DFT results

orthorhombic ordered Ba0.5Sr0.5Al2S4 in C222, no. 21, +1% biaxial strain parallel to (100)
functional: SG4
energy relative to the unstrained cell: 0.930 meV/atom
mean in-plane stress, positive in tension: 0.682 GPa

TiHf2NbO8 in Cm, +2.4% uniaxial strain along [001], other dimensions held
functional: SevenNet-l3i5 (machine-learned potential)
energy relative to the unstrained cell: 6.833 meV/atom
uniaxial stress, positive in tension: 6.564 GPa

monoclinic VNb2Ta3As3P3 in C2, no. 5, +3% axial strain in the [001] direction
functional: DFT (r2SCAN)
energy relative to the unstrained cell: 13.87 meV/atom
uniaxial stress, positive in tension: 8.880 GPa

monoclinic AgAuPt7Pd2 in Cm, no. 8, +0.5% biaxial strain parallel to (010)
functional: MACE-MPA-0 (machine-learned potential)
energy relative to the unstrained cell: 0.339 meV/atom
mean in-plane stress, positive in tension: 0.671 GPa

orthorhombic ordered SrSe0.25Te0.75 in Cmmm, no. 65, +2.4% axial strain in the [100] direction
functional: PET-MAD-S 1.6 (machine-learned potential)
energy relative to the unstrained cell: 3.178 meV/atom
uniaxial stress, positive in tension: 1.183 GPa

monoclinic C16H10HgN4S4 in C2, no. 5, -2.4% biaxial strain parallel to (001), zero out-of-plane strain
functional: rVV10
energy relative to the unstrained cell: 1.310 meV/atom
mean in-plane stress, positive in tension: -0.864 GPa

Sn2ZnCdTe4 in P3m1, +2% biaxial strain in the (0001) plane
functional: rev-vdW-DF2
energy relative to the unstrained cell: 4.410 meV/atom
mean in-plane stress, positive in tension: 1.033 GPa

trigonal Al2Ni3PdTi2 in P3m1, no. 156, +2% axial strain in the [1-100] direction
functional: EAM (force field)
energy relative to the unstrained cell: 0.450 meV/atom
uniaxial stress, positive in tension: 0.319 GPa

hexagonal SnZnY in P63/mmc, no. 194, -0.5% biaxial strain parallel to (0001)
functional: hybrid DFT (HSE06)
remark: doubtful
energy relative to the unstrained cell: 0.534 meV/atom

MnAlB in C2/m, +1.2% biaxial strain in the (001) plane
functional: DFT (r2SCAN)
energy relative to the unstrained cell: 3.403 meV/atom
mean in-plane stress, positive in tension: 4.294 GPa

monoclinic Hg2Cd5STe6 in Cm, no. 8, +2.4% biaxial strain parallel to (001)
functional: DFT (r2SCAN)
energy relative to the unstrained cell: 5.729 meV/atom
mean in-plane stress, positive in tension: 1.176 GPa

trigonal AgAuCl6 in P312, no. 149, +2.25% biaxial strain parallel to (0001), zero out-of-plane strain
functional: DFT (r2SCAN)
energy relative to the unstrained cell: 3.882 meV/atom
mean in-plane stress, positive in tension: 1.346 GPa

PdHF6 in C2/m, +1.5% biaxial strain in the (001) plane
functional: r2SCAN+D3(BJ)
energy relative to the unstrained cell: -0.340 meV/atom
mean in-plane stress, positive in tension: 0.569 GPa

BeCdHgSe3 in P3m1, +0.5% biaxial strain in the (0001) plane
functional: DFT (PBEsol)
energy relative to the unstrained cell: 0.258 meV/atom
mean in-plane stress, positive in tension: 0.413 GPa

orthorhombic BiBa2KO5 in Immm, no. 71, -0.5% biaxial strain parallel to (010)
functional: DFT (r2SCAN)
energy relative to the unstrained cell: 0.502 meV/atom
mean in-plane stress, positive in tension: -0.866 GPa

CsRbLa2O4 in P-6m2, -2% uniaxial strain along [1-100]
functional: DFT (LDA)
energy relative to the unstrained cell: 3.256 meV/atom
uniaxial stress, positive in tension: -2.638 GPa

tetragonal CuAgCs2Br6 in I4/mmm, no. 139, +3% biaxial strain parallel to (001), zero out-of-plane strain
functional: DFT (PBEsol)
energy relative to the unstrained cell: 8.298 meV/atom
mean in-plane stress, positive in tension: 1.336 GPa

Cs3K2AgSb2 in R-3m, -2.4% biaxial strain in the (10-10) plane
functional: MACE-MPA-0 (machine-learned potential)
energy relative to the unstrained cell: 5.754 meV/atom
mean in-plane stress, positive in tension: -0.936 GPa

orthorhombic Nb2O5 in Pmma, no. 51, +2% biaxial strain parallel to (001), zero out-of-plane strain
functional: MACE-MPA-0 (machine-learned potential)
energy relative to the unstrained cell: 14.22 meV/atom
mean in-plane stress, positive in tension: 8.275 GPa

trigonal GaTlSSe in P3m1, no. 156, ε = +2.25% along [1-100], all other strain components zero
functional: r2SCAN+D3(BJ)
energy relative to the unstrained cell: 2.986 meV/atom
uniaxial stress, positive in tension: 1.727 GPa

Ga4Al4Sb5As3 in P3m1, -0.75% biaxial strain in the (11-20) plane
functional: DFT (r2SCAN)
energy relative to the unstrained cell: 1.207 meV/atom
mean in-plane stress, positive in tension: -0.960 GPa

triclinic SnAg2SrS3Se in P1, no. 1, -1.5% axial strain in the [010] direction
functional: DFT (PBEsol)
energy relative to the unstrained cell: 0.632 meV/atom
uniaxial stress, positive in tension: -0.520 GPa

tetragonal CrAgLiO4 in I-4, no. 82, +3.6% axial strain in the [001] direction
functional: WC
energy relative to the unstrained cell: 1.367 meV/atom
uniaxial stress, positive in tension: 0.877 GPa
median energy of the optical transitions: 5.116 eV

orthorhombic LaSO in Cmce, no. 64, -1.2% biaxial strain parallel to (010)
functional: PET-OMAD-S (machine-learned potential)
energy relative to the unstrained cell: 2.263 meV/atom
mean in-plane stress, positive in tension: -1.466 GPa

monoclinic ordered Ba0.5Sr0.5Bi2O6 in C2/m, no. 12, -0.8% biaxial strain parallel to (001)
functional: PET-OMat-S (machine-learned potential)
energy relative to the unstrained cell: 0.673 meV/atom
mean in-plane stress, positive in tension: -0.747 GPa

tetragonal MoTa7 in I4/mmm, no. 139, +1.5% biaxial strain parallel to (001)
functional: DFT (r2SCAN)
remark: doubtful
energy relative to the unstrained cell: 5.215 meV/atom

tetragonal Pd8Mo in I4/mmm, no. 139, +1.5% biaxial strain parallel to (001)
functional: hybrid DFT (HSE06)
energy relative to the unstrained cell: 4.059 meV/atom
mean in-plane stress, positive in tension: 2.610 GPa

C3Si7 in Cm, +2.4% biaxial strain in the (001) plane, other dimensions held
functional: MEAM (force field)
energy relative to the unstrained cell: 15.47 meV/atom
mean in-plane stress, positive in tension: 6.978 GPa

rhombohedral VNbCu2O6 in R3, no. 146, ε = -4.5% along [0001], all other strain components zero
functional: DFT (PBEsol)
energy relative to the unstrained cell: 14.81 meV/atom
uniaxial stress, positive in tension: -9.505 GPa

rhombohedral H4MnAs3NS6 in R3, no. 146, +2.25% biaxial strain parallel to (0001), zero out-of-plane strain
functional: PET-OMat-S (machine-learned potential)
energy relative to the unstrained cell: 3.476 meV/atom
mean in-plane stress, positive in tension: 1.215 GPa

6H-Ta2SrBa3O9, +1.6% biaxial strain parallel to (0001)
functional: DFT (PBEsol)
energy relative to the unstrained cell: 3.970 meV/atom
mean in-plane stress, positive in tension: 2.540 GPa

NbSe2Cl2, ultrathin sheet, in-plane uniaxial ε = -2%, ⊥ shortest lattice translation
functional: PET-MAD-S 1.6 (machine-learned potential)
energy relative to the unstrained cell: 2.400 meV/atom
uniaxial stress, positive in tension: -1.062 N/m